First-principles data

chalcopyrite ZnGeSb2 (space group I-42d), (102) surface / r2SCAN meta-GGA / E$_{surf}$: 0.61 J/m²
Fe$_{5}$Ge(100) surface (space group #12) / r2SCAN meta-GGA / E$_{surf}$: 2.25 J/m²
Zn$_{8}$Hg$_{7}$MgS$_{16}$(2$\bar{1}$5) surface (space group #1) / r2SCAN meta-GGA / E$_{surf}$: 0.34 J/m²
27R-SiC(11$\bar{2}$0) surface (space group #160) / r2SCAN meta-GGA / E$_{surf}$: 3.06 J/m² [measured: SiC (phase not stated): mean surface energy = 2.8 J/m² (ceramic)]
PbSc$_{3}$C(100) surface (space group #221) / r2SCAN meta-GGA / E$_{surf}$: 1.28 J/m²
aurihydrargyrumite (Hg$_{5}$Au$_{6}$), (11$\bar{2}$1) slab / r2SCAN meta-GGA / E$_{surf}$: 0.61 J/m²
Pd$_{2}$Gd$_{4}$LiSb(112) surface (space group #140) / r2SCAN meta-GGA / E$_{surf}$: 0.95 J/m²
Hf$_{3}$GeC$_{2}$(10$\bar{1}$0) surface (space group #194) / r2SCAN meta-GGA / E$_{surf}$: 2.00 J/m²